DFT results

| Crystal | System | Theory | Remark | Result |
|---|---|---|---|---|
| isolated slab with 6 metal-atom layers built from bulk ferroelectric Pca21 ZrO2 in the (111) orientation | polar axis c, with 1 × (OH⁻ added on the positive face and H⁺ added on the negative face), doped with 1 Sr for Zr and 1 O vacancy per 46 Å² cell, dopants in the middle layers | r2SCAN+rVV10 | not checked against measurements; the doped film is only metastable; sensitive to the arrangement of H; its sign can depend on which middle layer the dopants took | doping-induced change in the vacuum level difference (positive polar surface minus negative polar surface) 0.13 eV |
| free-standing Hf0.5Zr0.5O2 slab (parent phase: tetragonal P42/nmc, orientation: (101), cation layers: 6) | indexed on a 3.6 × 3.6 × 5.2 Å cell, Hf and Zr in alternate planes, with 2 H2O taken up on each face, doped with 1 Ti for Hf per 45 Å² cell, dopants in the outermost cation layer at the face with the higher vacuum level before doping | r2SCAN on r2SCAN+rVV10 geometries | not checked against measurements; sensitive to the arrangement of H | vacuum-level offset relative to its undoped value (high-E_vac face minus low-E_vac face, labelled prior to doping) -0.10 eV |
| a free-standing (001) film of 6 cation layers cut from polar orthorhombic (Pca21) Hf0.5Zr0.5O2 | polar axis c, Hf and Zr in alternate planes, 1×2 cell, with 2 × (OH⁻ added on the positive face and H⁺ added on the negative face), doped with 2 In for Hf and 1 O vacancy per 53 Å² cell, dopants in the outermost cation layer at the polarization's positive face | PBEsol on r2SCAN+rVV10 geometries | not checked against measurements; includes a lasting rearrangement of the host; sensitive to the arrangement of H | doping-induced change in the vacuum level difference (positive polar surface minus negative polar surface) 0.67 eV |
| isolated slab with 6 metal-atom layers built from bulk ferroelectric Pca21 Hf0.5Zr0.5O2 in the (100) orientation | polar axis c, Hf and Zr in alternate planes, 1×2 cell, bare, doped with 1 La for Hf and 1 F for O per 51 Å² cell, dopants in the middle layers | r2SCAN on r2SCAN+rVV10 geometries | not checked against measurements; its sign can depend on which middle layer the dopants took | vacuum-level offset relative to its undoped value (high-E_vac face minus low-E_vac face, labelled prior to doping) -0.35 eV |